{"compound": "α-cristobalite SiO2(101) surface with 4.9 single silanol groups per nm²", "system": "band of the antisymmetric C-H stretch of CH3 bonded to C (2 modes per cell) at the reacting site before the step O-Hf(NEtMe)(OH)2* + H2O → O-Hf(OH)3* + HNEtMe (earlier: Hf(NEtMe)4 binds at O-H and loses NEtMe as HNEtMe, then H2O replaces the grafted group's NEtMe with OH, releasing HNEtMe (twice)), cell area 1.6 nm²", "method": "r2SCAN+rVV10", "remark": "such values missed their lab check in r2SCAN+rVV10", "mean harmonic wavenumber weighted by IR intensity [cm⁻¹]": 3095, "anharmonic vibrational frequency in the Morse approximation [cm⁻¹]": 2967, "harmonic vibrational frequency upon H-to-D isotopic substitution [cm⁻¹]": 2292}